Calculated properties

- ordered In0.5Al0.5N (space group P3m1, #156): GGA-PBEsol mean atomic volume 13 Å3/atom
- Ge2SiC3 (space group P3m1): PBEsol0 calculated Eg 2.2 eV